Compound	Symmetry	Functional	Result
Pu<sub>3</sub>PaNa<sub>3</sub>Te<sub>8</sub>	R-3m	r2SCAN+rVV10	mean Bader basin volume (Na) 10.1 Å³; mean Bader basin volume (Pa) 23.3 Å³; mean Bader basin volume (Pu) 23.3 Å³; mean Bader basin volume (Te) 48.6 Å³
Sm3Mn4Sn4	Immm	r²SCAN	mean Bader basin volume (Sm) 20.7 Å³; mean Bader basin volume (Mn) 17.1 Å³; mean Bader basin volume (Sn) 31.1 Å³
TaMnSi2	Immm	r²SCAN	mean Bader basin volume (Ta) 13.8 Å³; mean Bader basin volume (Mn) 10.9 Å³; mean Bader basin volume (Si) 14.2 Å³
ScLiO<sub>2</sub>	I4<sub>1</sub>/amd	r²SCAN	mean Bader basin volume (Li) 3.1 Å³; mean Bader basin volume (Sc) 8.1 Å³; mean Bader basin volume (O) 14.6 Å³
RhHfLa	P4/nmm	r²SCAN	mean Bader basin volume (La) 26.1 Å³; mean Bader basin volume (Hf) 16.4 Å³; mean Bader basin volume (Rh) 30.4 Å³
RhPtS<sub>4</sub>	C2/m	r2SCAN+rVV10	mean Bader basin volume (Pt) 15.8 Å³; mean Bader basin volume (Rh) 13.9 Å³; mean Bader basin volume (S) 18.4 Å³
RbTlGeOSe2	C2/m	r2SCAN+rVV10	mean Bader basin volume (Rb) 28.7 Å³; mean Bader basin volume (Tl) 31.7 Å³; mean Bader basin volume (Ge) 12.4 Å³; mean Bader basin volume (O) 17.3 Å³; mean Bader basin volume (Se) 38.0 Å³
ZrNi4B4	P42/nmc	r²SCAN	mean Bader basin volume (Zr) 12.3 Å³; mean Bader basin volume (Ni) 10.1 Å³; mean Bader basin volume (B) 7.9 Å³
Ag<sub>6</sub>PdCa<sub>2</sub>	C2/m	r²SCAN	mean Bader basin volume (Ca) 14.1 Å³; mean Bader basin volume (Pd) 24.4 Å³; mean Bader basin volume (Ag) 21.4 Å³
alpha-LiNH2	I-4	r²SCAN	mean Bader basin volume (Li) 3.2 Å³; mean Bader basin volume (N) 19.6 Å³; mean Bader basin volume (H) 4.2 Å³
Cu<sub>2</sub>BaP<sub>2</sub>Se<sub>6</sub>	P-1	r2SCAN+rVV10	mean Bader basin volume (Ba) 29.4 Å³; mean Bader basin volume (Cu) 14.8 Å³; mean Bader basin volume (P) 15.0 Å³; mean Bader basin volume (Se) 31.9 Å³
CdCuNa<sub>2</sub>F<sub>6</sub>	P2<sub>1</sub>/c	r2SCAN+U	mean Bader basin volume (Na) 8.2 Å³; mean Bader basin volume (Cu) 9.0 Å³; mean Bader basin volume (Cd) 14.2 Å³; mean Bader basin volume (F) 14.6 Å³
EuHCl	P4/nmm	r²SCAN	mean Bader basin volume (Eu) 19.4 Å³; mean Bader basin volume (H) 9.8 Å³; mean Bader basin volume (Cl) 26.6 Å³
Ru<sub>4</sub>ThY<sub>3</sub>	R-3m	r²SCAN	mean Bader basin volume (Y) 14.4 Å³; mean Bader basin volume (Th) 21.1 Å³; mean Bader basin volume (Ru) 24.1 Å³
IrNi<sub>3</sub>Y<sub>2</sub>As<sub>4</sub>	P-4m2	r²SCAN	mean Bader basin volume (Y) 15.0 Å³; mean Bader basin volume (Ni) 13.1 Å³; mean Bader basin volume (Ir) 20.8 Å³; mean Bader basin volume (As) 18.4 Å³
IrMg<sub>3</sub>Sr	P4/nmm	r²SCAN	mean Bader basin volume (Sr) 23.9 Å³; mean Bader basin volume (Mg) 11.3 Å³; mean Bader basin volume (Ir) 71.2 Å³
RbYSe<sub>2</sub>O<sub>6</sub>	Pnma	r²SCAN	mean Bader basin volume (Rb) 25.9 Å³; mean Bader basin volume (Y) 12.7 Å³; mean Bader basin volume (Se) 17.8 Å³; mean Bader basin volume (O) 16.9 Å³
Mg<sub>5</sub>Ca<sub>7</sub>Sr	Imm2	r²SCAN	mean Bader basin volume (Sr) 29.1 Å³; mean Bader basin volume (Ca) 23.5 Å³; mean Bader basin volume (Mg) 53.4 Å³
Sc6P2S3	C2/m	r²SCAN	mean Bader basin volume (Sc) 13.3 Å³; mean Bader basin volume (P) 28.1 Å³; mean Bader basin volume (S) 25.2 Å³
GaLiI<sub>3</sub>	P2<sub>1</sub>/m	r2SCAN+rVV10	mean Bader basin volume (Li) 4.3 Å³; mean Bader basin volume (Ga) 17.4 Å³; mean Bader basin volume (I) 48.1 Å³
AuCu<sub>9</sub>Pd<sub>2</sub>	P4/mmm	r²SCAN	mean Bader basin volume (Pd) 15.6 Å³; mean Bader basin volume (Cu) 11.3 Å³; mean Bader basin volume (Au) 17.9 Å³
Ga<sub>4</sub>Ag<sub>8</sub>La	I4/mmm	r²SCAN	mean Bader basin volume (La) 22.2 Å³; mean Bader basin volume (Ag) 18.9 Å³; mean Bader basin volume (Ga) 15.7 Å³
CeNaS<sub>2</sub>	R-3m	r²SCAN	mean Bader basin volume (Na) 9.7 Å³; mean Bader basin volume (Ce) 20.4 Å³; mean Bader basin volume (S) 34.8 Å³
C<sub>12</sub>H<sub>8</sub>N<sub>2</sub>O<sub>4</sub>Zn	Fdd2	r2SCAN+rVV10	mean Bader basin volume (N) 14.3 Å³; mean Bader basin volume (H) 5.9 Å³; mean Bader basin volume (Zn) 10.2 Å³; mean Bader basin volume (C) 9.7 Å³; mean Bader basin volume (O) 16.8 Å³